| formula | case | method | local moment μ_Ti (within atomic spheres, t = 9.01 fs) [μB] | local moment μ_Ti (within atomic spheres, t = 18.96 fs) [μB] | local moment μ_Ti (within atomic spheres, t = 28.37 fs) [μB] | local moment μ_Ti (within atomic spheres, t = 42.15 fs) [μB] | local moment μ_Ti (within atomic spheres, t = 58.84 fs) [μB] | local moment μ_Ti (within atomic spheres, t = 81.29 fs) [μB] |
|---|---|---|---|---|---|---|---|---|
| TiN(100) in which 1.4 N per nm² have been replaced by O, from an initially bare slab | recoil ejection of Ti from the surface, one trajectory following a 8.854 eV push of Ti directly away from the surface along its normal, 4 Ti-N and 1 Ti-O bonds holding it, 0.20 Å beneath the uppermost atom, 0.71 nm² cell at 0 K | r2SCAN molecular dynamics | 0.80 | 1.25 | 1.61 | 1.93 | 2.28 | 2.42 |